| formula | symmetry | system | functional | remark | result |
|---|---|---|---|---|---|
| amorphous Ga-Zn mixed oxide with a molar Ga-to-Zn ratio of 5:1 | - | O atom (neighbours Ga at 1.85 Å (which has 5 O), Ga at 1.90 Å (3 O), Zn at 1.97 Å (5 O); 3.24 Å from the defect) at an O vacancy (charge 0; the missing O was bonded to 3 Ga; nearest metals Ga at 1.5 Å, Ga at 1.7 Å, Ga at 2.9 Å, Ga at 3.0 Å and Zn at 3.5 Å), spectral broadening 1 eV, measured ZnO peak used as the energy calibration standard | LAK with a full core hole on r²SCAN geometries | not checked against measurements; a learned potential made the glass | oxygen K-edge photoabsorption cross section at peak 1 of 3 0.90 Mb; oxygen K-edge photoabsorption cross section at peak 2 of 3 1.11 Mb; O K-edge XANES intensity at the top of peak 3 of 3 (as a cross section) 0.38 Mb |
| β-Si3N4(0001) functionalized with NH2 at 6.0/nm² and NH at 6.0/nm² | - | band of the N-N stretch of NH2 bonded to N (one mode per cell) at the reacting site after the step N-MoF5* + N2H4 → N-MoF4(NHNH2)* + HF (earlier: MoF6 binds at N-H and loses F as HF; one surface proton had also moved), A_cell = 1.5 nm² | PBEsol | the product may have lower forms | mean bond distance of the stretching bonds 1.371 Å |
| a bilayer of H-WSTe (Te-W-S from the bottom) on H-WSTe (S-W-Te from the bottom) midway between AbA BcB and AbA CaC stacking | - | sites lettered from the bottom, anions in capitals | LDA | not checked against measurements | ΔE relative to AbA BcB stacking 16.00 meV per unit cell; interlayer gap Δz between the interfacial atomic planes 3.669 Å |
| clean AlN(10-10) slab | - | reaction CBr4(g) → CBr3* + Br* (dissociative adsorption; CBr3 goes to the Al atom and Br to the N atom) at two bonded surface atoms (bare Al and bare N), lateral cell size 1.23 nm² | r²SCAN+rVV10 | - | zero-point correction to the adsorption energy of the unreacted molecule 0.01 eV |
| transition state for the gas-phase protolysis reaction Pt(CH3)2(CO)2 + N2H4 → Pt(NH2NH)(CH3)(CO)2 + CH4 | - | on the S = 0 spin surface | ωB97X-D3(BJ) | - | imaginary frequency ν‡ (absolute value) 1559 cm⁻¹; Hirshfeld group charge Q of the atoms originating from the first reactant -0.01 e |
| Nb4N3 | I4/mmm | Ag migration by the interstitial mechanism | r2SCAN | not checked against measurements | migration energy in the (001) plane 3.17 eV; upper limit on the migration energy for diffusion in all three dimensions 4.08 eV; formation energy of the highest transition state for Ag migration, referenced to bulk Ag 9.18 eV |
| m-ZrO2 | - | chlorine–magnesium defect pair (Cl_{O}–Mg_{Zr}), charge 0, spin 1/2, on the O site with 3 Zr at a mean 2.09 Å, about C1 symmetry, nucleus: O with 3 Zr at 2.05 to 2.13 Å, 2.69 Å from the atom with the most spin | HSE06 | this charge is never the stable one | smallest-magnitude principal value of the ¹⁷O hyperfine tensor -0.48 MHz; principal component of A(¹⁷O) with the second-largest magnitude -0.85 MHz; largest-magnitude principal value of the ¹⁷O hyperfine tensor -16.8 MHz; core-polarisation term of the isotropic ¹⁷O HFCC 4.39 MHz |
| F/W(110) with 14.2 F per nm² added to the bare surface | - | one impact of a neutral 25 eV Ar atom, incidence 0° from the normal, target 0.1 Å from the outermost atom, F, straight path 0.08 Å from F elevated 1.6 Å above the top and 1.37 Å from W at the top, T_slab = 0 K | r²SCAN molecular dynamics | one trajectory, not a mean | max. Ar depth relative to the highest host atom (positive below, negative above) -2.31 Å; nearest approach of the impinging particle to any fluorine atom 1.52 Å; nearest approach of the impinging particle to any tungsten atom 2.82 Å; max. recoil KE of any W slab atom 7.25 eV; max. recoil KE of any F slab atom 9.29 eV |
| intermediate along the protonolysis pathway SiBr(NH2)3(g) + NH3(g) → Si(NH2)4(g) + HBr(g) | - | S = 0, reacting bonds present: only the original H-N and the newly formed Si-N | PBE0-D3(BJ)//ωB97X-D3(BJ) | not checked against measurements | H − H(separated reactants) at 298 K -21.0 kJ/mol |
| Si(100)-(2×1):Br with one Br per dimer Si atom | - | one impact of a neutral 75 eV Ar atom, perpendicular incidence, target point 0.1 Å from the highest Si, line 0.77 Å from Br lying 2.1 Å above the top and 0.10 Å from Si lying at the top, substrate at 0 K | RPBE on r²SCAN geometries | not checked against measurements; not converged with the k-mesh; a longer run might end differently; one trajectory, not a mean | ΔE from the pre-impact slab and free projectile to the relaxed slab and everything that left it, at rest 12.75 eV |
| V_O+Cl near the SiO2-on-Si(001) interface (model 2) | - | Si side of interface 1, d = 0.8 Å | TASK | one site in one model; a metastable level in HSE06; the passivant doesn't stay bonded at the defect; its rebonding leaves an atom further out short of a bond; its depth differs with its charge; the same calculation in HSE06 missed its lab check | +1/0 trap level above the silicon valence band edge 0.63 eV; 0/-1 trap level above the silicon valence band edge 0.36 eV |
| α-quartz SiO2 | - | iridium interstitial (Ir_{i}), charge 0, spin 1/2, about C1 symmetry, nucleus: O with 2 Si at 1.61 Å, 3.35 Å from the atom with the most spin | r²SCAN on HSE06 geometries | - | ¹⁷O quadrupole coupling constant -4.98 MHz; spin-up minus spin-down electron count in the atom's Voronoi cell 0.002 electrons |
| OH-terminated 4H-SiC(0001) (one OH per surface Si atom) | - | band of the Si-O stretch of OH bonded to Si (the lower in wavenumber of 2 such; 3 modes per cell) at the reacting site after the step O-H* + Hf(NMe2)4 → O-Hf(NMe2)3* + HNMe2, A_cell = 1.0 nm² | rev-vdW-DF2 | an idealized termination; the product may have lower forms | mean bond distance of the stretching bonds 1.668 Å |
| dissociation of adsorbed CuCl into Cu and Cl on the Al-terminated (001) surface of θ-CuAl2 at a precoverage of 5.5 Cu per nm² | - | lateral cell area: 1.46 nm² | harmonic transition-state theory on RPBE//rev-vdW-DF2 | an adsorbed state may be short-lived; the layer has a lower arrangement that the search missed; the surface itself rearranges; the layer rearranges into a lower form than its reference; a lower path, on which other bonds change too, may exist | log10 k_f(200 °C) in s⁻¹ 10.2; log10 k_f(300 °C) in s⁻¹ 10.6; log10 k_f(400 °C) in s⁻¹ 10.9 |
| hydroxylated (111) surface of bixbyite-type Y2O3 with a bridging OH coverage of 3.1 nm⁻² | - | F atom (in C2F3O2; bonded to C, and to Y of the surface) of the adsorbed product of the step OH* + CF3COOH → O2CCF3* + H2O, surface concentration Γ = 0.52 nm⁻² | r²SCAN ΔSCF on r²SCAN+rVV10 geometries | not checked against measurements; the product may have lower forms | F 1s binding energy shift relative to F bonded to C in gas-phase CF3COOH -1.59 eV; initial-state contribution to the fluorine 1s chemical shift from fluorine bonded to carbon in CF3COOH vapour -0.08 eV; core-hole screening part of the F 1s CLS relative to F bonded to C in an isolated CF3COOH molecule -1.51 eV |
| wurtzite AlN with 4.17% Sb on the cation sublattice | - | zero stress, single Al46Sb2N48 SQS, homogeneous polarization switching via the nonpolar h-BN-like phase | r2SCAN | not checked against measurements | ΔE between final and initial polarization states, E_final − E_initial, with dopants kept on their original sites 0.0 meV per formula unit |
| Si₂Ge-back-bonded Ge dangling bond near the interface of SiO2 with strain-free Si0.5Ge0.5(001) | - | 0.5 Å into the Si0.5Ge0.5 from interface 2, total charge 0, reaction: Ge-H + H2O → Ge-OH + H2 | HSE06 | one path at one site in one model; the products have a lower arrangement; not checked against measurements | E_a,rev 1.10 eV; ΔE = E_final − E_initial 1.14 eV |
| perovskite CaTiO3:Bi,Sc (1 Bi_Ca + 1 Sc_Ti per 8 f.u.) | - | SQS, no configurational averaging, zero stress, space group: P1, pseudocubic axes: a ≤ b ≤ c | PBEsol on r²SCAN+rVV10 geometries | not checked against measurements | average a-axis dynamical effective charge of titanium 6.52 e; average Born dynamical charge of Ti along b 6.50 e; mean titanium Born dynamical charge along c 6.46 e; average a-axis dynamical effective charge of scandium 4.65 e; average Born dynamical charge of Sc along b 4.69 e; mean scandium Born dynamical charge along c 4.73 e |
| the gas-phase addition WO2Cl2 + GeH4 → W(GeH3O)(OH)Cl2 | - | - | ωB97X-D3(BJ) | - | separation in the product of the hydrogen and germanium atoms whose bond was cleaved 4.92 Å; Mayer's bond order for the ruptured hydrogen-germanium bond in the reaction product 0.00; d(H–O) of the new bond in the product 0.97 Å; Mayer's bond order for the new hydrogen-oxygen bond in the reaction product 0.94; d(Ge–O) of the new bond in the product 1.81 Å; Mayer's bond order for the new germanium-oxygen bond in the reaction product 0.86 |
| SiO2 on GaN(1-100) | - | Ga dangling bond (backed by three N) (charge +1; 1.0 Å into the GaN from the interface; nearest its centre are Ga at 0.0 Å, N at 1.9 Å and N at 1.9 Å) in a stack | PBEsol on HSE06 geometries | atoms' shifts narrowly missed their lab check; one small model of the interface | defect-induced Si 2p core-level binding-energy shift without final-state effects, for an individual atom 3.1 Å from the defect centre 0.69 eV; average initial-state Ga 2p BE shift due to the defect for 3 atoms 3.2 Å from its center 0.52 eV; defect-induced O 1s core-level binding-energy shift without final-state effects, for an individual atom 3.2 Å from the defect centre 0.76 eV; defect-induced Ga 2p core-level binding-energy shift without final-state effects, for an individual atom 3.3 Å from the defect centre 0.55 eV; defect-induced O 1s core-level binding-energy shift without final-state effects, for an individual atom 3.4 Å from the defect centre 0.68 eV; defect-induced N 1s core-level binding-energy shift without final-state effects, for an individual atom 3.4 Å from the defect centre 0.51 eV |
| Cl-covered Ta(110) (0.8 Cl atoms per nm² on the terrace) | - | etch step *TaOCl2 + *Cl → TaOCl3(g) (the Ta is an adatom, and takes Cl from the terrace), A = 1.23 nm² per surface cell | rev-vdW-DF2//r²SCAN+rVV10 | not checked against measurements; a higher saddle may lie on the way | activation barrier 0.62 eV; reverse activation energy from the adsorbed products 0.09 eV; highest overall barrier between any state and a later state, with the desorption step counted 4.57 eV |
| gas-phase dissociation LaH(OEt)2 → La(OEt)2 + H | - | - | PBE0-D3(BJ)//ωB97X-D3(BJ) | not checked against measurements | dissociation energy at 0 K 2.64 eV |
| oxidation of the Si–Si bond in the silicon cluster model Si(SiH3)F2-SiH3 by HO2⁻ in aqueous solution | - | 4 additional explicit water molecules, 1 M etchant, stepwise oxidation | ωB97M-V/C-PCM//B3LYP-D4 | this method missed its lab check; no saddle was found, so a constrained structure stands in for it; in ωB97M-V/SMD it lies below a neighboring minimum, so is no barrier from that side | free energy of the Si–O bond-forming transition state TS1 relative to the isolated reactants at 25 °C 18.7 kJ/mol |
| the reaction AlI3* + CuI* → AlI4* + Cu* on Al/Cu-terminated η2-CuAl(001) (axes b < c < a) | - | - | r²SCAN+rVV10//rev-vdW-DF2 | this method puts whole depositions too far uphill | reaction energy with each species adsorbed separately 0.66 eV |